Calculated properties

Compound	Space group	Case	Theory	Remark	Computed minimum direct band gap [eV]
Ga₂AlP₂As	P3m1	under biaxial strain of +3.6% in the (0001) plane, other dimensions fixed	DSH	-	1.757
W₂CrSe₄Te₂	P3m1	-	HSE06 hybrid DFT	not the ground state; doubtful	1.205
Cs₂NbOF₅	I4mm	-	HLE17	-	4.619
In₃Al₄P₇	R3m	-	r2SCAN meta-GGA	-	2.208